[r2SCAN+rVV10] hydroxylated monoclinic HfO2(-111), with 2.3 terminal OH and 2.3 bridging OH per nm², reaction O-Hf(OtBu)3* + H2O → O-Hf(OH)(OtBu)2* + tBuOH (co-reactant's ligand exchange; following O-H* + Hf(OtBu)4 → O-Hf(OtBu)3* + tBuOH; the grafted Hf is bonded to two O of the surface), 1.31 nm² cell (remark: the saddle may be that of another motion): net Bader charge of the reacting H atom at the saddle point = 0.62 e